HSE predicts that Cs₂NaUCl₆ (space group Fm-3m) has a largest local magnetic moment (spin contribution) of 2.913 μ_B.
r2SCAN+rVV10 predicts that NiPtO₃ (11-20) (space group R-3) (5.1 Å film) (remark: not the ground state) has a largest local magnetic moment (spin contribution) of 1.459 μ_B.
r2SCAN+D3(BJ) gives Sr₃VSi₂O₈ (space group P-3m1) a largest local magnetic moment (spin contribution) of 2.196 μ_B.
r2SCAN+rVV10 predicts that a neutral missing lithium atom in LiH₂AsOF₆ (space group Imma) (44-atom cell) (remark: doubtful: differences from other cells or methods may come from unequal k-meshes, smearings or other settings) has a largest local magnetic moment (spin contribution) of 0.196 μ_B.
r2SCAN+rVV10 gives the (11-20) surface of La2CoRhO6 (space group R-3) (11.2 Å film) a largest local magnetic moment (spin contribution) of 2.820 μ_B.
HSE predicts that molybdenum at the lanthanum position in T′-phase La₂CuO₄ (1 in 10) (remark: doubtful: the result may have an error that comes from the set-up or the analysis) has a largest local magnetic moment (spin contribution) of 0.579 μ_B.
rVV10 predicts that CoFCl (space group P21/m) has a largest local magnetic moment (spin contribution) of 2.550 μ_B.
GAM gives lithium at the silicon position (site 1 of 3) in 6H-SiC (1 in 24) a largest local magnetic moment (spin contribution) of 0.163 μ_B.